Simulation summary

SevenNet-l3i5 (machine-learned potential) gives the (11-20) surface of cesium rubidium oxide CsRbO [R3m] (8.2 Å slab) a surface energy of 0.2 J/m².
MACE-MPA-0 (machine-learned potential) gives the (100) surface of cesium copper cobalt sulfide CsCuCoS2 [I-4m2] (3.8 Å slab) a surface energy of 0.3 J/m².
HSE06 predicts that the (11-20) surface of hafnium titanium indium nitride HfTiInN [P-3m1] (7.9 Å slab) (remark: doubtful: it includes the strain energy of another functional's geometry) has a surface energy of 1.8 J/m².
HSE06 predicts that the intermetallic HfTiMoCu (110) surface [P4mm] (9.1 Å slab) (remark: doubtful: it includes the strain energy of another functional's geometry) has a surface energy of 2.1 J/m².
BLYP gives the (11-20) surface of aluminum tin sulfide AlSnS2 [R-3m] (8.6 Å slab) (remark: doubtful: it includes the strain energy of another functional's geometry) a surface energy of 0.2 J/m².
r2SCAN gives the (010) surface of Pb3SnS4 [C2/m] (6.2 Å film) a surface energy of 0.6 J/m².
MS1 predicts that the intermetallic AgCu4 (001) surface [C2/m] (12.4 Å slab) (remark: doubtful: it includes the strain energy of another functional's geometry) has a surface energy of 1.7 J/m².
PET-OMAD-S (machine-learned potential) gives the (100) surface of strontium cadmium germanide SrCd2Ge2 [I4/mmm] (8.9 Å slab) a surface energy of 0.7 J/m².
WC predicts that the intermetallic YGa3Al2 (11-20) surface [P-3m1] (11.3 Å slab) (remark: doubtful: it includes the strain energy of another functional's geometry) has a surface energy of 1.1 J/m².
r²SCAN+rVV10 gives the intermetallic Ni2AuCuSn4 (10-10) surface [P-3m1] (3.5 Å slab) (remark: doubtful: it includes the strain energy of another functional's geometry) a surface energy of 1.1 J/m².
r2SCAN predicts that the (110) surface of Li2ZnSi [F-43m] (6.3 Å film) (remark: doubtful: it includes the strain energy of another functional's geometry) has a surface energy of 0.8 J/m².
HISS gives the intermetallic MgLaPd (10-10) surface [P-62m] (6.6 Å slab) (remark: doubtful: it includes the strain energy of another functional's geometry) a surface energy of 1.0 J/m².
HISS predicts that the (100) surface of SrO2 (strontium peroxide) [Immm] (10.5 Å slab) (remark: doubtful: it includes the strain energy of another functional's geometry) has a surface energy of 0.9 J/m².
r²SCAN+D3(BJ) predicts that the Y6AsN2S2 (110) surface [C2/m] (5.3 Å slab) has a surface energy of 1.3 J/m².
r2SCAN gives the GeSiCSn (010) surface [Pmm2] (13.2 Å slab) a surface energy of 1.2 J/m².
PBEsol predicts that the CdZn2STe2 (100) surface [I-4m2] (4.2 Å slab) has a surface energy of 0.3 J/m².